r2SCAN, from the optical spectrum predicts that anti-CdCl2-type Y2C has a plasma energy of the free electrons of 2.48 eV.
DD-r2SCANH with spin-orbit coupling gives BaBeF4 (space group I41/a, no. 88) a computed band gap of 13.2 eV.
r2SCAN meta-GGA predicts that La3CuGeS7 (space group P63) has a hydrostatic piezoelectric coefficient of 0.1 pC/N, a least principal strain coefficient in a field along the polar axis of -7.1 pC/N, a largest piezoelectric shear coefficient of 17.4 pC/N and a largest coupling of a shear thickness vibration of 5.1 %.
r2SCAN meta-GGA gives LaCuS2 (space group P21/c, no. 14) an electronic permittivity of 8.31.